Computed values

An aluminum vacancy paired with aluminum-site zinc in wurtzite AlN (space group #186) (spin-polarized, total moment 3 μB at charge state +1 and 2 μB at charge state 0) was studied in HSE06 (remark: the same atoms are lower as another defect; the spin is unsure; may be a broken-symmetry spin state; such barriers missed their lab check, and real ones can be far lower), where its ΔE_b for hole capture, q = 0 (classical, from potential energy curves along the configuration coordinate) equals 0.00 eV and its Marcus barrier for hole capture in charge state 0 equals 0.01 eV.
Within r2SCAN, an indium vacancy paired with indium-site tin in bixbyite In2O3 (first In site 6-coordinate by O, mean 2.18 Å, second In site 6-coordinate by O, mean 2.19 Å, spin-only moments 1 μB (charge -1) and 0 μB (charge -2), charge -2 in a higher-lying local minimum) (remark: one charge is never the lowest (negative U); such barriers missed their lab check, and real ones can be far lower) is found to have a classical thermal barrier for electron capture from the 1D configuration-coordinate model, starting charge state -1 of 0.00 eV and a Marcus barrier height for electron trapping at the defect with charge -1 of 0.00 eV.
Within HISS, Y on Al's site next to a vacancy of O in α-Al2O3 (space group R-3c) (net spin 0 μB at charge +2 and 1 μB at charge +1, in a metastable form at charge +1) (remark: such barriers missed their lab check, and real ones can be far lower) is found to have a classical thermal barrier for electron capture from the 1D configuration-coordinate model, starting charge state +2 of 2.46 eV, a Marcus barrier height for electron trapping at the defect with charge +2 of 1.96 eV, a ΔE_b for hole capture, q = +1 (classical, from potential energy curves along the configuration coordinate) of 1.43 eV and a Marcus barrier for hole capture in charge state +1 of 1.30 eV.
Within r2SCAN, zirconium-site beryllium in monoclinic ZrO2 (spin-polarized, total moment 1 μB at charge state -1 and 0 μB at charge state -2) (remark: it has rearranged away from the named sites; one charge is never the lowest (negative U); such barriers missed their lab check, and real ones can be far lower) is found to have a classical thermal barrier for electron capture from the 1D configuration-coordinate model, starting charge state -1 of 1.00 eV.